Computed values

Formula; Case; Method; Remark; ⁷¹Ga C_Q [MHz]; Electric field gradient asymmetry parameter
amorphous InGaZnO4 quenched at 270 K/ps; "Ga atom (neighbours O at 1.80, 1.82 and 1.91 Å; H at 1.63 Å; nearest metal Zn at 3.13 Å; 1.63 Å from the defect) at an O vacancy holding two H (charge 0; as two H on metals; the missing O was bonded to 2 Ga and 1 Zn; nearest metals Zn at 1.8 Å, Ga at 2.0 Å, Ga at 2.2 Å, In at 3.6 Å and Zn at 3.7 Å)"; HSE06 on r2SCAN geometries; "such values missed their lab check; a learned potential made the glass; includes a lasting rearrangement of the glass"; -15.1; 0.83